Compound	Method	Result
As for Si in the film (site 13, with 6 Ti and 2 Si as neighbours) at a contact of amorphous Ti0.50Si0.50 on Si, sample 6	r2SCAN (VASP, unrelaxed, k points: 4)	segregation energy from the bulk -0.68 eV; shift of the electron barrier -0.016 eV
a (20-23) grain boundary in Ru with O in hole 3	PET-MAD (a learned potential, grain ang: 16, relaxed ang: 12)	segregation energy per defect -0.88 eV; excess volume 0.447 Å
B for Si in plane 4 (site 2, with 4 Si as neighbours) at a contact of amorphous Ti0.50Si0.50 on Si, sample 5	r2SCAN (VASP, unrelaxed, k points: 4)	segregation energy from the bulk -0.66 eV; shift of the electron barrier 0.622 eV
O/Rh(1 ML)/Pt(111) (300 L O2 dosed at 600 K)	the mean of r2SCAN and BEEF-vdW	adsorption energy of the last O atoms -1.60 eV; mean O adsorption energy -2.01 eV
Σ17(410) GB of Cu doped with S on the compact Cu site and containing a monovacancy at the spacious site	LDA (CP2K, on a learned potential's structure)	specific resistance 0.676 fΩ m²
a (10-14) grain boundary in Ru, second form	r²SCAN	boundary energy 1.90 J/m²; excess volume 0.279 Å; specific resistance 0.511 fΩ m²
elementary silicon diffusion step along the O–Si⁴⁺–O linkage in model A of the Si(001)–SiO2 boundary with +0.7% applied strain (around site 8, Si–O–Si = 134° and 125°)	HSE06 (VASP, on relaxed structures, arrangements: 3, test path: True)	migration barrier 0.62 eV
in-film P-on-Si substitution with 7 Ti and 2 Si neighbours at the a-Ti0.50Si0.50-on-Si contact (site 19, wide sample 5)	a tunnelling model on HSE06 + spin-orbit coupling	log10 of the contact resistivity in Ω cm² -8.98